We ran r2SCAN+rVV10 on La₂Ga₂Se (lanthanum gallium selenide) in R-3m and found that its R(450 nm) is 40 %, its R(550 nm) is 46 %, its R(633 nm) is 46 % and its R(650 nm) is 46 %.
When intermetallic CoPt₄Be in P4/mmm is calculated with r2SCAN, the imaginary dielectric function ε2 (interband only) at 0.5 eV is 77, the imaginary dielectric function ε2 (interband only) at 0.75 eV is 59, the imaginary dielectric function ε2 (interband only) at 1 eV is 40, the imaginary dielectric function ε2 (interband only) at 1.25 eV is 35, the imaginary dielectric function ε2 (interband only) at 1.5 eV is 29 and the imaginary dielectric function ε2 (interband only) at 2 eV is 22.
When CaCuAlSi₂ (calcium copper aluminum silicide) in I-4m2 is calculated with r2SCAN, the worst-axis ρ0λ is 26.7 ×10⁻¹⁶ Ω m².
When intermetallic Hf₆Pt₇Al₁₆ in Fm-3m is calculated with r2SCAN, the single-crystal elastic constant C11 is 257 GPa, the single-crystal elastic constant C12 is 113 GPa and the single-crystal elastic constant C44 is 106 GPa.